First-principles data

the first intermediate in the aqueous cleavage of the Zr-O bond of Zr(OH)3-OZr(OH)3 (a cluster model of ZrO2) by F⁻, 2 further explicit waters, etchant at 1 mol/L, a path on which the metal first binds the new group; at this point: with the bond whole and a new group other than water on the metal by ωB97M-V/SMD//B3LYP-D4 -> Wiberg bond index of the Zr–O bond to the leaving group 0.79, central Zr atomic charge (IAO) 1.71 e, intrinsic atomic orbital (IAO) charge of the departing oxygen -0.87 e, Wiberg bond index of the newly formed Zr–F bond 0.64